{"compound": "amorphous gallium-zinc oxide (2:1 Ga:Zn)", "system": "O atom (bonded to 3 Ga at 1.86 to 1.88 Å) (the 2nd highest in coupling of 3 such), defect-free, quenched sample 8", "method": "DFT (r2SCAN)", "remark": "such values missed their lab check; a learned potential made the glass", "¹⁷O QCC (C_Q) [MHz]": 5.51, "quadrupole asymmetry parameter η": 0.07}
{"compound": "the reaction SiI2N(CH3)2* → N(CH3)2* + SiI2* on Si/Ti-terminated C54-TiSi2(131) (axes a < b < c)", "method": "rev-vdW-DF2", "remark": "further bonds break past the saddle", "d(N–Si) at the transition state for the bond being cleaved [angstrom]": 3.46, "magnitude of the TS imaginary frequency with the slab atoms held fixed [cm^-1]": 28, "net Bader charge on the adsorbate in the activated complex [e]": -0.89, "change in forward activation energy on including zero-point energy [eV]": -0.07}
{"compound": "iridium monosilicide (IrSi)", "space_group": "Pnma", "system": "Ag diffusion via vacancies, on Si's site, paired with a vacancy of Si, axes b < a < c, rich limits set by the pure elements or spontaneous vacancies, ignoring other compounds", "method": "optB86b-vdW on r²SCAN geometries", "remark": "the same calculation in r2SCAN missed its lab check; diffusion in real samples may be far faster", "Q with thermal equilibrium vacancies (Ir-rich limit) [eV]": 2.76, "Q with thermal equilibrium vacancies (Si-rich limit) [eV]": 4.06}
{"compound": "MoOCl₄* → MoCl₄* + O* on Mo(321) already carrying 7.2 × 10¹⁴ CO/cm²", "system": "1.11 nm² cell", "method": "rev-vdW-DF2", "remark": "this method missed its lab check on clean surfaces' barriers; the saddle has no imaginary mode on a rigid slab; the layer rearranges into a higher form than its reference, and a lower one may exist; the clean surface's value is doubtful; further bonds break past the saddle", "transition-state energy relative to that on the clean surface, both referenced to the gas phase [eV]": 2.26}
{"compound": "monoclinic hafnium oxide", "space_group": "P2₁/c", "system": "Ti_Hf-Hᵢ associate, net spin 0 μB at charge -1 and 1 μB at charge -2, in a metastable form at charge -2", "method": "DFT (r2SCAN)", "remark": "one charge is never the lowest (negative U); the pair isn't bound at some charges", "configuration-coordinate difference ΔQ between the q = -1 and q = -2 equilibrium geometries [amu^½ Å]": 2.13, "peak atomic displacement for the -1/-2 charge-state pair [angstrom]": 0.41}
{"compound": "layered hexagonal GaN co-doped with 8.33 cat% Zn and 8.33 cat% Ti, held flat", "system": "clamped to the wurtzite phase's (0001) plane at +2% biaxial strain, one quasi-random Ga40Zn4Ti4N48 cell", "method": "DFT (r2SCAN)", "remark": "not checked against measurements", "a-axis lattice parameter [angstrom]": 3.267, "unit-cell dimension along the c axis [angstrom]": 4.831}
{"compound": "α-cristobalite SiO₂(101) with 4.9 Q³ silanols/nm²", "system": "Sb atom (in C8H24GeO2SbSi2; bonded to Ge and 2 Si) of the adsorbed product of the step O-Ge(OMe)3* + Sb(SiMe3)3 → O-Ge(OMe)2(Sb(SiMe3)2)* + SiMe3(OMe) (earlier: Ge(OMe)4 binds at O-H and loses OMe as MeOH), coverage 0.61 per nm²", "method": "r²SCAN ΔSCF on r²SCAN+rVV10 geometries", "remark": "not checked against measurements; the product may have lower forms", "initial-state part of the Sb 3d5/2 shift (relative to Sb bonded to 3 Si in gaseous Sb(SiMe3)3) [eV]": 1.61}
{"compound": "the reaction CoCp(CO)2* → Co(cyclo[CCHCHCHCH])(CO)2* + H* on Si-terminated CoSi2(111) precovered with 2.0 (Cp) per nm²", "system": "1.49 nm² cell", "method": "r²SCAN+rVV10//rev-vdW-DF2", "remark": "the same calculation in rev-vdW-DF2 missed its lab check on clean surfaces' barriers; the layer rearranges into a higher form than its reference, and a lower one may exist; the search may have missed a lower arrangement of the layer", "reaction barrier measured from the adsorbed reactant [eV]": 1.17, "ETS relative to the gas-phase reactant [eV]": -0.16, "transition-state energy relative to that on the clean surface, both referenced to the gas phase [eV]": 0.82}
{"compound": "a-TiSi₂O₆", "system": "one Kr atom, at one cell's lowest site, centred 3.05 Å from the nearest atom of the undisturbed glass, closest contact Kr to O 3.16 Å", "method": "rev-vdW-DF2 on r²SCAN+rVV10 geometries", "remark": "not checked against measurements; a learned potential made the glass", "energy of solution from the gas phase (negative if energetically favourable) [eV]": -0.21}
{"compound": "trinickel silicide (Ni₃Si)", "space_group": "Pm3̄m", "system": "Al_Ni defect", "method": "DFT (r2SCAN)", "net Bader charge of aluminum [e]": 2.21, "local magnetic moment on Al [Bohr magnetons]": 0, "relaxation volume ΔV_rel [Å3]": 3.4, "nearest Al–Ni separation [angstrom]": 2.42, "nearest Al–Si separation [angstrom]": 2.59}
{"compound": "one palladium atom adsorbed on a 1T-phase PtS₂ monolayer", "method": "r²SCAN+rVV10", "remark": "this method missed its lab check on metal adatoms", "energy of adsorption from the free atom (negative for stable adsorption) [eV]": -2.712}
{"compound": "aluminum nitride (AlN)", "system": "B_Al-V_N associate, charge +1, Cs symmetry, local vibrational mode: the highest of 2", "method": "RPBE at r²SCAN's lattice", "remark": "may lie within the host's longitudinal optical band", "harmonic wavenumber [cm^-1]": 964}
{"compound": "the transition state of the gas-phase protolysis Ti(N(CH3)2)2Cl2 + HCOOH → Ti(N(CH3)2)2(HCOO)Cl + HCl", "system": "singlet path", "method": "ωB97X-D3(BJ)", "d(Ti–Cl) of the breaking bond [angstrom]": 3.03, "Ti-Cl Mayer bond order (breaking bond)": 0.27, "d(H–O) of the breaking bond [angstrom]": 1.44, "H-O Mayer bond order (breaking bond)": 0.23, "interatomic distance R(Ti-O) of the incipient bond [angstrom]": 1.94, "Mayer bond order of the incipient Ti···O bond": 0.53}
{"compound": "pristine W(110)", "system": "one impact of a neutral 75 eV Ar atom, incident along the normal, aimed at a point 0.1 Å from the highest W atom, on a line that passes 0.10 Å from W at the top and 1.48 Å from W 2.1 Å below the top, slab at 0 K, depths below the host's highest atom, negative above it", "method": "r²SCAN molecular dynamics", "remark": "one trajectory, not a mean", "distance between the projectile and the closest atom at time 0.7 fs [angstrom]": 4.27, "distance between the projectile and the closest atom at time 4.1 fs [angstrom]": 3.62, "distance between the projectile and the closest atom at time 7.5 fs [angstrom]": 2.97, "distance between the projectile and the closest atom at time 10.9 fs [angstrom]": 2.32, "distance between the projectile and the closest atom at time 14.4 fs [angstrom]": 1.68, "distance between the projectile and the closest atom at time 18.5 fs [angstrom]": 1.23}
{"compound": "the reaction Mo(NH3)(CO)6* → Mo(CO)6* + NH3* on Mo/N-terminated β-Mo2N(001)", "method": "harmonic transition-state theory on RPBE//rev-vdW-DF2", "remark": "the program warned about an electronic state; only an estimate, as no saddle converged", "log10 of the reverse rate coefficient in s⁻¹ per surface site at 300 °C, for unit coverages of the reacting species": -7.3}
{"compound": "2-atom Cu cluster on Si(100)-(2×1):Cl with one Cl on each dimer atom", "system": "lowest form found, unreacted with the surface", "method": "HSE06+D3(BJ)//r²SCAN+rVV10", "remark": "the same calculation in r2SCAN+rVV10 missed its lab check; an atom lies within the surface; includes the cost of raising sunken adatoms to the surface; rests on an intact structure that is metastable against reacting with the surface", "cluster binding energy per atom vs. separated adatoms on the surface (positive = bound) [eV]": 0.31, "energy to remove one atom from the cluster as an isolated adatom [eV]": 0.61}